DFT results

PdZrS$_4$ [P2/m, monoclinic] by rev-vdW-DF2 → ΔE$_f$ -0.9 eV per atom